r2SCAN+rVV10 predicts that CHF3 on 1L h-BN, free-standing (non-dissociative adsorption, θ = 0.74 nm⁻²) has a shortest nonbonded distance from adsorbate H to surface B of 2.86 Å, a largest change in C-F bond length on adsorption of 0.002 Å and a largest change in C-H bond length on adsorption of 0.001 Å.